First-principles data

orthorhombic W2MoO9 (Cmmm, no. 65), under biaxial strain of +3% in the (100) plane by GGA-PBEsol → maximum first-shell bond length around oxygen 1.953 Å, strain component in the direction normal to (100) -0.841 %
monoclinic ZrTi3O8 (P2/m, no. 10), under biaxial strain of -3% in the (100) plane by GGA-PBE → maximum first-shell bond length around oxygen 2.130 Å, strain component in the direction normal to (100) 3.654 %
orthorhombic tridymite (SiO2) (C2221) by GGA-PBE → maximum first-shell bond length around oxygen 1.637 Å
orthorhombic AuCu3O8 (Amm2, no. 38), pressurized to 2 GPa by PBE+D3(BJ) → maximum first-shell bond length around oxygen 2.043 Å, volumetric change -4.026 %
SnSi2O6 (C222), +3% biaxial strain in the (100) plane by GGA-PBE → maximum first-shell bond length around oxygen 1.638 Å, strain component in the direction normal to (100) -2.611 %
orthorhombic TaNb3O8 (Pmmm, no. 47), under biaxial strain of +2% in the (010) plane by GGA-PBE → maximum first-shell bond length around oxygen 2.136 Å, strain component in the direction normal to (010) -0.907 %
monoclinic InAlO3 (Cm, no. 8), under biaxial strain of +1% in the (010) plane by GGA-PBE → maximum first-shell bond length around oxygen 2.147 Å, strain component in the direction normal to (010) -0.461 %
monoclinic TaNbO5 (P2/m, no. 10), under biaxial strain of +1.2% in the (001) plane by r²SCAN → maximum first-shell bond length around oxygen 1.930 Å, strain component in the direction normal to (001) 0.065 %
monoclinic SiGe3O8 (C2, no. 5), uniaxial [010] strain of -1% by r²SCAN → maximum first-shell bond length around oxygen 1.750 Å, average lateral strain 0.189 %
orthorhombic WTiO4 (Cmmm, no. 65), uniaxial [100] strain of +2.4% by GGA-PBE → maximum first-shell bond length around oxygen 2.030 Å, average lateral strain -0.447 %
orthorhombic HInO2 (Pmn21, no. 31), uniaxial [001] strain of +1.5% by GGA-PBEsol → maximum first-shell bond length around oxygen 1.414 Å, average lateral strain -0.445 %
double perovskite LiLa2TaO6, under biaxial strain of -2% in the (001) plane by GGA-PBEsol → maximum first-shell bond length around oxygen 2.462 Å, strain component in the direction normal to (001) 1.984 %
monoclinic Zn2InAl3O8 (Cm, no. 8), uniaxial [100] strain of +1% by GGA-PBE → maximum first-shell bond length around oxygen 2.229 Å, average lateral strain -0.266 %
orthorhombic Sr2HfTiO6 (Pmm2, no. 25), uniaxial [010] strain of -1% by GGA-PBEsol → maximum first-shell bond length around oxygen 2.075 Å, average lateral strain 0.281 %
CrO3 (Ama2), -0.75% uniaxial strain along [001] by PBE+D3(BJ) → maximum first-shell bond length around oxygen 1.756 Å, average lateral strain 0.160 %
monoclinic K3TaNb2O9 (Cm, no. 8), under biaxial strain of +1% in the (001) plane by GGA-PBEsol → maximum first-shell bond length around oxygen 2.151 Å, strain component in the direction normal to (001) -0.993 %
orthorhombic PbHfO3 (Amm2, no. 38), under biaxial strain of -1.2% in the (100) plane by r²SCAN → maximum first-shell bond length around oxygen 2.119 Å, strain component in the direction normal to (100) 0.737 %
orthorhombic MgSnO2 (Imma, no. 74), uniaxial [010] strain of +1.5% by PBE+D3(BJ) → maximum first-shell bond length around oxygen 2.230 Å, average lateral strain -0.439 %
Sn2PO4Cl (Ama2), +0.8% biaxial strain in the (001) plane by GGA-PBEsol → maximum first-shell bond length around oxygen 1.569 Å, strain component in the direction normal to (001) -0.475 %
orthorhombic MnZnTiO4 (Imma, no. 74), uniaxial [001] strain of -0.75% by GGA-PBE → maximum first-shell bond length around oxygen 2.233 Å, average lateral strain 0.249 %
orthorhombic SrCaRu2O6 (Amm2, no. 38) by GGA-PBEsol → maximum first-shell bond length around oxygen 2.027 Å
monoclinic SnO2 (C2, no. 5), under biaxial strain of +1% in the (001) plane by GGA-PBEsol → maximum first-shell bond length around oxygen 1.967 Å, strain component in the direction normal to (001) -1.057 %
ScLuTa2O8 (P2), +1.5% uniaxial strain along [001] by GGA-PBE → maximum first-shell bond length around oxygen 2.292 Å, average lateral strain -0.458 %
monoclinic AlTaO4 (C2/m, no. 12), under biaxial strain of +0.75% in the (001) plane by GGA-PBE → maximum first-shell bond length around oxygen 2.174 Å, strain component in the direction normal to (001) -0.433 %
Ta2O5 (Cmmm), +1.5% uniaxial strain along [100] by GGA-PBEsol → maximum first-shell bond length around oxygen 2.180 Å, average lateral strain -0.421 %
monoclinic Cd2Mn3O8 (C2/m, no. 12), under biaxial strain of -3% in the (010) plane by LDA → maximum first-shell bond length around oxygen 1.971 Å, strain component in the direction normal to (010) 2.615 %
monoclinic HfMoO5 (C2, no. 5), pressurized to 4 GPa by GGA-PBEsol → maximum first-shell bond length around oxygen 2.153 Å, volumetric change -3.449 %
monoclinic MgZn4O5 (Cm, no. 8), under biaxial strain of -1% in the (100) plane by GGA-PBE → maximum first-shell bond length around oxygen 2.006 Å, strain component in the direction normal to (100) 1.050 %
triclinic Na4TeO5 (P-1, no. 2), pressurized to 8 GPa by GGA-PBE → maximum first-shell bond length around oxygen 2.089 Å, volumetric change -10.29 %
orthorhombic CsCuO2 (Cmcm, no. 63), under biaxial strain of -0.75% in the (001) plane by GGA-PBEsol → maximum first-shell bond length around oxygen 1.827 Å, strain component in the direction normal to (001) 0.189 %
orthorhombic Ge2N2O (Cmc21, no. 36), under biaxial strain of -1.2% in the (100) plane by GGA-PBEsol → maximum first-shell bond length around oxygen 1.782 Å, strain component in the direction normal to (100) 0.483 %
monoclinic HfWO5 (Pm, no. 6), under biaxial strain of +1.5% in the (100) plane by GGA-PBE → maximum first-shell bond length around oxygen 2.152 Å, strain component in the direction normal to (100) -0.924 %